[r²SCAN] BaZr2F11 (space group Ibam): theoretical density = 3.50 g/cm3
[r²SCAN] UAu2 (space group P6/mmm): theoretical density = 16.7 g/cm3
[r2SCAN+U] FeGaF5 (space group Immm): theoretical density = 4.12 g/cm3
[r²SCAN] La3Fe4Si4 (space group I-43m): theoretical density = 6.01 g/cm3
[r²SCAN] K3Ge2Nb3O13 (space group P-62m): theoretical density = 4.30 g/cm3 [experimental value: density 4.19 g/cm³ (hexagonal, powder)]
[r2SCAN+rVV10] C12H11ClN4O (space group P-1): theoretical density = 1.55 g/cm3
[r²SCAN] La3Ge7 (space group Cmmm): theoretical density = 6.50 g/cm3
[r²SCAN] ordered Hf0.5Zr0.5Ag2 (space group P4/mmm) (remark: elastically unstable): theoretical density = 10.4 g/cm3
[r²SCAN] Pd2Bi (space group Cmcm): theoretical density = 12.5 g/cm3
[r²SCAN] SrMg2Au3 (space group Cmcm): theoretical density = 8.83 g/cm3
[r²SCAN] La2MnGe4 (space group Amm2): theoretical density = 6.45 g/cm3
[r²SCAN] La2NiRh3Sn4 (space group P-4m2): theoretical density = 8.59 g/cm3